Computed values

Formula  Symmetry  System  Functional  Remark  Result
cubic Y2O3  Ia-3  Cu on Y's site, on the Y site with 6 O neighbours at a mean 2.28 Å, net spin 2 μB at charge 0 and 1 μB at charge -1, in a metastable form at charge -1  DFT (r2SCAN)  such values missed their lab check  emission width at 0 K (electron capture at charge 0) 0.47 eV
baddeleyite (zirconia)  -  Mn on the Zr site (Mn_Zr), total magnetic moment 4 μB for q = -1 and 5 μB for q = -2  DFT (r2SCAN)  the host also self-traps holes; such values missed their lab check  emission width at 0 K (hole capture at charge -2) 0.49 eV
monoclinic HfO2  P21/c  S on O's site next to a vacancy of O, on the O site with 3 Hf neighbours at a mean 2.08 Å and the O site with 3 Hf neighbours at a mean 2.08 Å, net spin 0 μB at charge +2 and 1 μB at charge +1, in a metastable form at charge +1  hybrid DFT (HSE06)  it has rearranged away from the named sites; the host also self-traps holes; such values missed their lab check  emission width at 0 K (hole capture at charge +1) 0.49 eV
InGaZnO4 (IGZO)  P2/m  W-F pair (W_In–F_i), cation-ordered structure, In site coordinated by 6 O, average distance 2.19 Å, total magnetic moment 0 μB for q = +2 and 1 μB for q = +1, metastable configuration for q = +1  hybrid DFT (HSE06)  such values missed their lab check  emission width at 0 K (hole capture at charge +1) 0.46 eV
2H-aluminum nitride  -  Ge-vacancy pair (Ge_Al–V_N), spin magnetic moments of 1 and 0 μB in charge states -1 and -2, respectively, metastable in charge state -1  HISS  one charge is never the lowest (negative U); such values missed their lab check  emission width at 0 K (electron capture at charge -1) 0.50 eV; emission width at 0 K (hole capture at charge -2) 0.47 eV
cubic indium oxide  -  N interstitial defect (N_i), total magnetic moment 2 μB for q = +1 and 1 μB for q = 0  hybrid DFT (HSE06)  the host also self-traps holes; such values missed their lab check  emission width at 0 K (hole capture at charge 0) 0.49 eV
3C-SiC  F-43m  W on Si's site, net spin 1 μB at charge +1 and 2 μB at charge 0  hybrid DFT (HSE06)  such values missed their lab check  emission width at 0 K (hole capture at charge 0) 0.39 eV
tetragonal SrTiO3  I4/mcm  Re on Ti's site, net spin 0 μB at charge +3 and 1 μB at charge +2  DD-r2SCAN  depends on the cell's size; may include a distortion of the host itself; such values missed their lab check  emission width at 0 K (hole capture at charge +2) 0.56 eV
alpha-quartz silica  P3_221  Al-Ge pair (Al_Si–Ge_Si), total magnetic moment 1 μB for q = 0 and 0 μB for q = -1  DD-r2SCAN  such values missed their lab check  emission width at 0 K (electron capture at charge 0) 0.74 eV; emission width at 0 K (hole capture at charge -1) 0.64 eV
wurtzite gallium nitride  -  Sc-N pair (Sc_Ga–N_i), total magnetic moment 1 μB for q = 0 and 0 μB for q = -1  HISS  such values missed their lab check  emission width at 0 K (hole capture at charge -1) 0.45 eV
α-Al2O3  R-3c  C on O's site, net spin 0 μB at charge +4 and 1 μB at charge +3  HISS  it has rearranged away from the named sites; the same atoms are lower as another defect; an unsure charge correction; such values missed their lab check  emission width at 0 K (electron capture at charge +4) 0.89 eV
cubic gallium phosphide  -  Hf on the Ga site (Hf_Ga), total magnetic moment 0 μB for q = +1 and 1 μB for q = 0  hybrid DFT (HSE06)  such values missed their lab check  emission width at 0 K (electron capture at charge +1) 0.12 eV; emission width at 0 K (hole capture at charge 0) 0.12 eV
beta-gallium oxide  -  K on the Ga site (K_Ga), Ga site with 6 O ligands, mean bond length 2.00 Å, net spin moment 1 μB when the charge is -1 and 0 μB when it is -2  DD-r2SCAN  one charge is never the lowest (negative U); such values missed their lab check  emission width at 0 K (electron capture at charge -1) 0.58 eV
zinc-blende SiGe  -  H-O pair (H_i–O_i), ordered compound, not a random alloy, M_tot(q = +1) = 0 μB, M_tot(q = 0) = 1 μB, q = 0 in a local, not global, energy minimum  DD-r2SCAN  one charge is never the lowest (negative U); depends on the cell's size; such values missed their lab check  emission width at 0 K (hole capture at charge 0) 0.07 eV
rutile germanium dioxide  P4_2/mnm  Hg on the Ge site (Hg_Ge), total magnetic moment 2 μB for q = 0 and 1 μB for q = -1  hybrid DFT (HSE06)  such values missed their lab check  emission width at 0 K (electron capture at charge 0) 0.60 eV; emission width at 0 K (hole capture at charge -1) 0.56 eV
wurtzite zinc oxide  -  N-H pair (N_O–H_i), total magnetic moment 1 μB for q = +3 and 0 μB for q = +2  DD-r2SCAN  one charge is never the lowest (negative U); the pair isn't bound at some charges; such values missed their lab check  emission width at 0 K (electron capture at charge +3) 0.54 eV